orthorhombic Pd6CuAu2Zn3 (Cmmm) by vdW-DF2 -> DOS near E_F (about ±0.4 eV) 0.287 states/eV per atom
orthorhombic NbNi3 (Fmmm) by PBEsol+DMFT -> largest persistent d-electron local moment in the paramagnet 0.047 Bohr magnetons, largest instantaneous d-shell moment m_inst 1.744 Bohr magnetons, QP mass enhancement 1.267
orthorhombic Ca3Pd6SnPb2 (Immm) by PBEsol -> ΔH_f -0.61 eV atom⁻¹
monoclinic In2AlGa3P4Sb2 (Cm) by PBEsol -> mean atomic volume 24.6 Å^3/atom